First-principles data

With r²SCAN, we obtain for NaInP₂S₇ in C2 a distance between the nearest phosphorus and sulfur atoms of 2.01 Å, a distance between the nearest indium and sulfur atoms of 2.57 Å and a distance between the nearest sodium and sulfur atoms of 2.94 Å. With r²SCAN, we obtain for Mg4AgZn3 in R-3m a distance between the nearest magnesium and zinc atoms of 2.82 Å and a distance between the nearest magnesium and silver atoms of 2.84 Å. With r²SCAN, we obtain for FePt9In2 in P4/mmm a distance between the nearest iron and platinum atoms of 2.72 Å, a Pt–Pt nearest-neighbor distance of 2.72 Å and a distance between the nearest platinum and indium atoms of 2.81 Å. Calculations on Pu₂O₂Se in P3̄m1 with r²SCAN yield a distance between the nearest plutonium and oxygen atoms of 2.34 Å and a distance between the nearest plutonium and selenium atoms of 3.05 Å. With r²SCAN, we obtain for Ag₃SeF₈ in C222 a distance between the nearest selenium and fluorine atoms of 1.93 Å and a distance between the nearest silver and fluorine atoms of 2.14 Å. With r²SCAN+rVV10, we obtain for Al₂SiTe₆ in C2/c a distance between the nearest silicon and tellurium atoms of 2.51 Å and a distance between the nearest aluminum and tellurium atoms of 2.57 Å. With r²SCAN, we obtain for MgCuAu₂ in P4/mmm a distance between the nearest copper and gold atoms of 2.71 Å and a distance between the nearest magnesium and gold atoms of 2.79 Å. With r²SCAN+rVV10, we obtain for Mg₂Cd₃TeS₄ in I4̄m2 a distance between the nearest magnesium and sulfur atoms of 2.46 Å, a distance between the nearest cadmium and sulfur atoms of 2.55 Å and a distance between the nearest cadmium and tellurium atoms of 2.77 Å. With r²SCAN+rVV10, we obtain for β-K₂Te₂ a Te–Te nearest-neighbor distance of 2.81 Å and a distance between the nearest potassium and tellurium atoms of 3.50 Å. With r²SCAN+rVV10, we obtain for Ca₃YSb₂ in Immm a distance between the nearest calcium and antimony atoms of 3.17 Å and a distance between the nearest yttrium and antimony atoms of 3.21 Å. Calculations on Sc₅GaAl₂ in I4/mcm with r²SCAN yield an Al–Al nearest-neighbor distance of 2.82 Å, a distance between the nearest scandium and aluminum atoms of 2.87 Å and a distance between the nearest scandium and gallium atoms of 2.97 Å. With r²SCAN, we obtain for La₂RhAl in Amm2 a distance between the nearest rhodium and aluminum atoms of 2.55 Å and a distance between the nearest lanthanum and rhodium atoms of 2.70 Å. Calculations on RbAgCoCl₄ in P2₁/m with r²SCAN+U+rVV10 yield a distance between the nearest cobalt and chlorine atoms of 2.25 Å, a distance between the nearest silver and chlorine atoms of 2.55 Å and a distance between the nearest rubidium and chlorine atoms of 3.19 Å. Calculations on HfCrSb₄ in Cm with r²SCAN yield a distance between the nearest chromium and antimony atoms of 2.78 Å and a distance between the nearest hafnium and antimony atoms of 2.96 Å. With r²SCAN, we obtain for MgPdRh₂O₆ in Cmmm a distance between the nearest palladium and oxygen atoms of 1.94 Å, a distance between the nearest rhodium and oxygen atoms of 1.98 Å and a distance between the nearest magnesium and oxygen atoms of 2.17 Å. With r²SCAN+U, we obtain for Ba2NiIrO6 in Fm-3m a distance between the nearest iridium and oxygen atoms of 1.94 Å, a distance between the nearest nickel and oxygen atoms of 2.09 Å and a distance between the nearest barium and oxygen atoms of 2.85 Å. With r²SCAN+U, we obtain for K₂LiCeCl₆ in P2₁/c a distance between the nearest lithium and chlorine atoms of 2.57 Å, a distance between the nearest cerium and chlorine atoms of 2.75 Å and a distance between the nearest potassium and chlorine atoms of 3.15 Å. With r²SCAN, we obtain for Na4UO2(CO3)3 in Cc a distance between the nearest carbon and oxygen atoms of 1.25 Å, a distance between the nearest uranium and oxygen atoms of 1.83 Å and a distance between the nearest sodium and oxygen atoms of 2.31 Å. With r²SCAN, we obtain for CoCuSb in P4/nmm a distance between the nearest cobalt and copper atoms of 2.56 Å and a distance between the nearest cobalt and antimony atoms of 2.62 Å. With r²SCAN, we obtain for BaAu5 in R32 an Au–Au nearest-neighbor distance of 2.78 Å and a distance between the nearest barium and gold atoms of 3.14 Å. With r²SCAN, we obtain for P3-type NaVS₂ a distance between the nearest vanadium and sulfur atoms of 2.46 Å and a distance between the nearest sodium and sulfur atoms of 2.83 Å. Calculations on NaAg2BiO4 in P4/nmm with r²SCAN yield a distance between the nearest silver and oxygen atoms of 2.12 Å, a distance between the nearest bismuth and oxygen atoms of 2.20 Å and a distance between the nearest sodium and oxygen atoms of 2.34 Å. With r²SCAN, we obtain for MgPt₃Cu₂ in Cmmm a distance between the nearest platinum and copper atoms of 2.62 Å and a distance between the nearest magnesium and platinum atoms of 2.67 Å. Calculations on MgAgAl₃ in P2₁/m with r²SCAN yield a distance between the nearest silver and aluminum atoms of 2.62 Å, an Al–Al nearest-neighbor distance of 2.65 Å and a distance between the nearest magnesium and silver atoms of 2.85 Å. With r²SCAN, we obtain for Pt₁₃Cu₃ in Amm2 a distance between the nearest platinum and copper atoms of 2.68 Å, a Pt–Pt nearest-neighbor distance of 2.70 Å and a Cu–Cu nearest-neighbor distance of 2.71 Å. With r²SCAN, we obtain for Ag5Cl5F2 in C2/m a distance between the nearest silver and fluorine atoms of 2.30 Å and a distance between the nearest silver and chlorine atoms of 2.50 Å. Calculations on Ta₃Pd₇Au₂ in I4/mmm with r²SCAN yield a Pd–Pd nearest-neighbor distance of 2.78 Å, a distance between the nearest tantalum and gold atoms of 2.78 Å and a distance between the nearest tantalum and palladium atoms of 2.78 Å. Calculations on CuInTe2 in Pmn21 with r²SCAN+rVV10 yield a distance between the nearest copper and tellurium atoms of 2.56 Å and a distance between the nearest indium and tellurium atoms of 2.74 Å. With r²SCAN, we obtain for AgHf₂TeO₈ in Cmmm a distance between the nearest tellurium and oxygen atoms of 1.91 Å, a distance between the nearest hafnium and oxygen atoms of 2.05 Å and a distance between the nearest silver and oxygen atoms of 2.09 Å. With r²SCAN+rVV10, we obtain for La₃ScSe₄ in Cmmm a distance between the nearest scandium and selenium atoms of 2.81 Å and a distance between the nearest lanthanum and selenium atoms of 2.97 Å. With r²SCAN+U, we obtain for MnV(PO₄)₂ in P2₁/m a distance between the nearest phosphorus and oxygen atoms of 1.49 Å, a distance between the nearest vanadium and oxygen atoms of 1.80 Å and a distance between the nearest manganese and oxygen atoms of 2.03 Å. With r²SCAN+rVV10, we obtain for LaScTe₂ in R3̄m a distance between the nearest scandium and tellurium atoms of 2.95 Å and a distance between the nearest lanthanum and tellurium atoms of 3.22 Å.